TiNb2Bi (space group Cmcm) by DFT (r2SCAN) => formation energy -0.1 eV per atom